Calculated properties

- iron-niobium-boron metallic glass (78 at.% Fe, 10 at.% Nb and 12 at.% B): r2SCAN meta-GGA (remark: a learned potential made the glass) harmonic vibrational heat capacity per unit mass at 500 K 0.440 J/(g K), harmonic vibrational heat capacity per unit mass at 600 K 0.446 J/(g K)
- amorphous germanium-antimony-tellurium-selenium (12 at.% Ge, 19 at.% Sb, 28 at.% Te and 41 at.% Se): r2SCAN+rVV10 (remark: a learned potential made the glass) harmonic vibrational heat capacity per unit mass at 100 K 0.190 J/(g K), harmonic vibrational heat capacity per unit mass at 150 K 0.217 J/(g K), harmonic vibrational heat capacity per unit mass at 200 K 0.230 J/(g K), harmonic vibrational heat capacity per unit mass at 250 K 0.237 J/(g K), harmonic vibrational heat capacity per unit mass at 300 K 0.240 J/(g K), harmonic vibrational heat capacity per unit mass at 400 K 0.244 J/(g K)
- a-Ge3PSe2S4: r2SCAN+rVV10 (remark: a learned potential made the glass) harmonic vibrational heat capacity per unit mass at 500 K 0.447 J/(g K), harmonic vibrational heat capacity per unit mass at 600 K 0.453 J/(g K)
- amorphous Co82P18: r2SCAN meta-GGA (remark: a learned potential made the glass) harmonic vibrational heat capacity per unit mass at 100 K 0.236 J/(g K), harmonic vibrational heat capacity per unit mass at 150 K 0.326 J/(g K), harmonic vibrational heat capacity per unit mass at 200 K 0.374 J/(g K), harmonic vibrational heat capacity per unit mass at 250 K 0.402 J/(g K), harmonic vibrational heat capacity per unit mass at 300 K 0.419 J/(g K), harmonic vibrational heat capacity per unit mass at 400 K 0.437 J/(g K)
- a-B-Si-Al-O (cation ratio B:Si:Al = 58:27:15): r2SCAN+rVV10 (remark: a learned potential made the glass) harmonic vibrational heat capacity per unit mass at 500 K 1.11 J/(g K), harmonic vibrational heat capacity per unit mass at 600 K 1.19 J/(g K)
- amorphous gallium-germanium-tellurium-selenium (14 at.% Ga, 29 at.% Ge, 17 at.% Te and 40 at.% Se): r2SCAN+rVV10 (remark: a learned potential made the glass) harmonic vibrational heat capacity per unit mass at 500 K 0.292 J/(g K), harmonic vibrational heat capacity per unit mass at 600 K 0.293 J/(g K)
- a-La-Nb-O (cation ratio La:Nb = 58:42): r2SCAN+rVV10 (remark: a learned potential made the glass) harmonic vibrational heat capacity per unit mass at 500 K 0.440 J/(g K), harmonic vibrational heat capacity per unit mass at 600 K 0.452 J/(g K)
- cobalt-niobium metallic glass (82 at.% Co and 18 at.% Nb): r2SCAN meta-GGA (remark: a learned potential made the glass) harmonic vibrational heat capacity per unit mass at 500 K 0.373 J/(g K), harmonic vibrational heat capacity per unit mass at 600 K 0.376 J/(g K)
- a-Ti-Ba-O (cation ratio Ti:Ba = 74:26): r2SCAN+rVV10 (remark: a learned potential made the glass) harmonic vibrational heat capacity per unit mass at 500 K 0.614 J/(g K), harmonic vibrational heat capacity per unit mass at 600 K 0.635 J/(g K)
- amorphous indium-germanium-arsenic-selenium (5 at.% In, 9 at.% Ge, 5 at.% As and 81 at.% Se): r2SCAN+rVV10 (remark: a learned potential made the glass) harmonic vibrational heat capacity per unit mass at 100 K 0.222 J/(g K), harmonic vibrational heat capacity per unit mass at 150 K 0.261 J/(g K), harmonic vibrational heat capacity per unit mass at 200 K 0.280 J/(g K), harmonic vibrational heat capacity per unit mass at 250 K 0.291 J/(g K), harmonic vibrational heat capacity per unit mass at 300 K 0.297 J/(g K), harmonic vibrational heat capacity per unit mass at 400 K 0.303 J/(g K)
- a-ITO (In:Sn = 84:16): r2SCAN+rVV10 (remark: a learned potential made the glass) harmonic vibrational heat capacity per unit mass at 500 K 0.416 J/(g K), harmonic vibrational heat capacity per unit mass at 600 K 0.428 J/(g K)
- amorphous As6Se94: r2SCAN+rVV10 (remark: a learned potential made the glass) harmonic vibrational heat capacity per unit mass at 100 K 0.231 J/(g K), harmonic vibrational heat capacity per unit mass at 150 K 0.269 J/(g K), harmonic vibrational heat capacity per unit mass at 200 K 0.287 J/(g K), harmonic vibrational heat capacity per unit mass at 250 K 0.297 J/(g K), harmonic vibrational heat capacity per unit mass at 300 K 0.303 J/(g K), harmonic vibrational heat capacity per unit mass at 400 K 0.309 J/(g K)